First-principles data

Mg3GeZn3O7 (space group R3m) was studied in PBEsol, where its calculated E_g equals 0.33 eV.
BaZnC2O6 (space group R-3m) was studied in PBEsol, where its calculated E_g equals 2.98 eV.
Pd3Ga (space group P63/mmc) (on the lattice of Pd3Al) was studied in HISS, where its calculated E_g equals 0.00 eV.
Pb2CdZnSe4 (space group Pmmm) was studied in HSE06, where its calculated E_g equals 0.00 eV.
Sn3S (space group P6322) was studied in WC, where its calculated E_g equals 0.00 eV.
Within MN12-SX, LiSeAsS (space group Cm) (-1% biaxial strain in the (100) plane) is found to have a calculated E_g of 0.97 eV.
H-type lanthanum disilicate (space group P-1) (-0.75% uniaxial strain along [010]) was studied in r²SCAN, where its calculated E_g equals 5.40 eV.
Within HSE06, Hf5Os4Co (space group P4/mmm) is found to have a calculated E_g of 0.00 eV.
ZrTaMo2S8 (space group Pmm2) (+2% biaxial strain in the (010) plane, other dimensions held) was studied in r2SCAN+rVV10, where its calculated E_g equals 0.00 eV.
Within HSE06, Pb2Sn2HgS5 (space group Cm) (+1% biaxial strain in the (001) plane) is found to have a calculated E_g of 0.97 eV.
NiGe2SeTe2 (space group I4/mmm) was studied in HSE06 (remark: not the ground state; doubtful), where its calculated E_g equals 0.00 eV.
Ni3Ge (space group Imma) (on the lattice of Pt3Ge) was studied in HSE06, where its calculated E_g equals 0.00 eV.